Simulation summary

gallium arsenide [F-43m], Mg_Ga at the Ga core of the Frank partial bounding an intrinsic stacking fault, (111) stacking fault bounded by a 1/3⟨111⟩ partial running along ⟨110⟩, minimum-energy core found, linear defect density 1 per 16.0 Å
functional: HSE06 on r²SCAN geometries
remark: the same calculation in r2SCAN missed its lab check in Si; includes the potential of a charged line, which depends on the cell
defect–dislocation binding energy for q = -1, positive for attraction: 0.68 eV

amorphous In-Zn-O with In:Zn = 1:3, In atom (bonded to 6 O; 4.00 Å from the defect) at an O vacancy holding two H (charge 0; as two H on metals; the missing O was bonded to 3 In and 1 Zn; nearest metals In at 1.7 Å, Zn at 2.3 Å, In at 2.4 Å, In at 2.7 Å and In at 3.6 Å)
functional: DFT (r2SCAN)
remark: not checked against measurements; a learned potential made the glass; with the core hole its sign may differ
initial-state chemical shift of the In 1s binding energy from its mean in the defect-free film: 0.06 eV
change in the atom's initial-state In 1s binding energy on introducing the defect: -0.08 eV

gaseous nBuOH, name: 1-butanol
functional: binary-encounter-Bethe (BEB) theory on G0W0 levels//ωB97X-D3(BJ)
remark: not checked against measurements
electron-impact total ionization cross section (TICS) at 100 eV: 13.4 Å²
electron-impact total ionization cross section (TICS) at 200 eV: 10.8 Å²
electron-impact total ionization cross section (TICS) at 500 eV: 6.36 Å²
electron-impact total ionization cross section (TICS) at 1000 eV: 3.86 Å²

gas-phase dissociative ionization e⁻ + CoCp(CO)(py) → CoCp(CO)⁺ + pyridine + 2 e⁻, py: pyridine
functional: B2GP-PLYP-D3(BJ)//ωB97X-D3(BJ)
remark: not checked against measurements; a ground state's spin is unsure; spin-contaminated
thermodynamic threshold (T = 0 K): 7.70 eV